C14 Laves phase Na2Ba, point defect W_Na (site 1 of 2), 1 in every 24 substituted by vdW-DF3-opt1 -> density of states within about 0.4 eV of the Fermi energy 0.955 states/eV per atom
hexagonal ZrPdSi (10-10) [P-62m], 17.1 Å thick film by HSE (remark: doubtful: it includes the strain energy of another functional's geometry) -> surface energy per unit area 2.40 J/m²
CrTiHfN3 [P3m1], (11-20) surface, 7.7 Å film by GGA-PBEsol (remark: not the ground state) -> density of states within about 0.2 eV of the Fermi energy 0.407 states/eV per atom, near-EF spin polarization 4.60 %, maximum local spin moment 2.203 μB
orthorhombic SrPtAuAl5 (100) [Imm2], 4.1 Å thick film by vdW-DF2 (remark: doubtful: it includes the strain energy of another functional's geometry) -> surface energy per unit area 0.96 J/m²